Q: What does rSCAN give for orthorhombic IrMoO$_{4}$ [No. 65] (remark: not the ground state)?
A: The magnetic moment is 0.18 μB/atom.

Task: estimate the bond-order (force field) result for cubic ordered Zn$_{0.25}$Cd$_{0.75}$Te [No. 215] ([110] axis strained by -3.6%, remaining dimensions unchanged) (remark: without LO-TO splitting).
Answer: highest zone-center phonon 231 cm-1

Task: estimate the PBEsol result for orthorhombic MgCd$_{2}$Zn$_{2}$Te$_{5}$ [No. 44] (ε$_{biax}$ = -1% in the (001) plane).
Answer: longest distance from Mg to its first shell of neighbours 2.773 Å and strain normal to the (001) plane 1.230 %

Q: What does PET-OMAD-S (machine-learned potential) give for rhombohedral ordered Ta$_{0.2}$Nb$_{0.8}$C [No. 166] (ε$_{biax}$ = +4.5% in the (0001) plane)?
A: The energy relative to the unstrained cell is 55.36 meV/atom and the mean in-plane stress, positive in tension is 18.50 GPa.

Task: estimate the PET-MAD-S 1.6 (machine-learned potential) result for trigonal Ba$_{2}$MgF$_{6}$ [No. 164].
Answer: volume 16.5 Å³/atom

Q: What does LDA give for triclinic In$_{2}$Ga$_{3}$AlAs$_{6}$ [No. 1] (remark: doubtful: the gap is so narrow that the bands may be crossed or inverted)?
A: The calculated smallest direct gap is 0.068 eV.

Task: estimate the PBE result for Th2S3-type Ti2O3 [Pnma] (+2% biaxial strain in the (001) plane).
Answer: energy relative to the unstrained cell 9.907 meV/atom and mean in-plane stress, positive in tension 8.658 GPa

Task: estimate the PBE result for a sheet of BN (+0.75% biaxial strain in its plane).
Answer: electron affinity 1.25 eV